First-principles data

According to r2SCAN+U, Fe2GaCrO6 (space group Pc) has a ΔHf of -1.97 eV per atom.

At the r²SCAN level, Rh5Ni2Li7B4 (space group No. 12) shows a density of 5.65 g cm⁻³, an E_hull (compound itself excluded from the hull) of 50 meV per atom, a cohesive energy Ec of 4.36 eV per atom and a total density of states (TDOS) at EF of 0.23 per eV per atom.

At the r2SCAN+U level, columbite-type Ta2MnO6 shows a density of 8.00 g cm⁻³ and an E_hull (compound itself excluded from the hull) of -46 meV per atom. Measurements on Ta2MnO6 (Pbcn) find a density of 8.02 g/cm³ (columbite, X-ray density).

At the PBE+U level, CrFeTlF6 (space group No. 119) shows a V/N of 15.2 Å³ per atom.